DFT results

Formula & Space group & System & Theory & Result \\
\hline
rhombohedral Hf$_{6}$ZrCN$_{6}$ & No. 160 & neutral V$_{\mathrm{Hf}}$ center (site 3 of 6), 42 atoms/cell & DFT-PBEsol & D(E) averaged from about 0.4 eV below to about 0.4 eV above E$_{F}$ 0.240 states/eV per atom \\
Mg12Nd & C2/m & - & DFT-PBEsol & D(E) averaged from about 0.4 eV below to about 0.4 eV above E$_{F}$ 0.868 states/eV per atom; spin polarisation near the Fermi level 49.52 %; largest local magnetic moment (spin contribution) 3.273 μ_B \\